Calculated properties

1. anatase TiO2 [I41/amd], Cr on Ti's site, charge -1, spin 3/2, about D2d symmetry, nucleus: Ti with 6 O at 1.90 to 2.01 Å, 3.01 Å from the atom with the most spin, mean of 4 alike: PBEsol on HSE06 geometries (remark: hardly checked against measurements for such a metal) ⁴⁷Ti Fermi contact term a_iso -1.18 MHz, ⁴⁷Ti anisotropic hyperfine coupling b (A∥ = a + 2b) -0.16 MHz
2. HfSiO4 [I41/amd], Ti on Hf's site next to Y on Hf's site, charge 0, spin 1/2, about C1 symmetry, nucleus: Ti with 8 O at 1.96 to 2.57 Å, part of the defect, 2.18 Å from the atom with the most spin: r²SCAN on HSE06 geometries (remark: transition-metal guests' couplings missed their lab check; in a test radical the isotropic part was over 25% off the all-electron value) ⁴⁷Ti Fermi contact term a_iso 4.88 MHz, ⁴⁷Ti anisotropic hyperfine coupling b (A∥ = a + 2b) 0.17 MHz
3. HfO2 [Pca21], Si on Hf's site next to Ti on Hf's site, charge +1, spin 1/2, about C1 symmetry, nucleus: Ti with 6 O at 1.84 to 2.24 Å, part of the defect, 5.13 Å from the atom with the most spin: hybrid DFT (HSE06) (remark: transition-metal guests' couplings missed their lab check; a lower, rearranged state exists; the electron may be partly the host's own) ⁴⁷Ti Fermi contact term a_iso 0.01 MHz, ⁴⁷Ti anisotropic hyperfine coupling b (A∥ = a + 2b) -0.04 MHz